Simulation summary

We ran HSE on MoNi₅ [Cmmm] (under 8 GPa pressure) and found that its volume is 10.8 A^3/atom.

We ran LDA on KRb₃BeP₂ [R3m] and found that its volume is 32.2 A^3/atom.

When NdNi₄In [F-43m] is calculated with GGA-PBEsol, the volume is 14.2 A^3/atom.

We ran r²SCAN on CdPtSn₂O₆ [Cmmm] (-0.75% uniaxial deformation along [001]) and found that its volume is 12.5 A^3/atom.